Sb2Se3 (antimony selenide) (space group P21/m, #11), P-for-Se substitution (site 3 of 3), 1 in 24 by HSE06 hybrid DFT => calculated energy separation between the highest filled and lowest empty states 0.000 eV
BiSrBaAt (space group R3m, #160), neutral Sr monovacancy, 28-atom cell, from the pure elements by r²SCAN+D3(BJ) => formation energy 3.90 eV
Nb3Ta2CN4 (space group P-6m2, #187), Mo-for-Nb substitution (site 2 of 2), 1 in 12 by mBEEF => density of states within about 0.4 eV of the Fermi energy 0.237 states/eV per atom
Al4InAs2Sb3 (010) surface (space group Cm, #8), 6.4 Å film by HSE06 hybrid DFT => CBM depth below vacuum 4.72 eV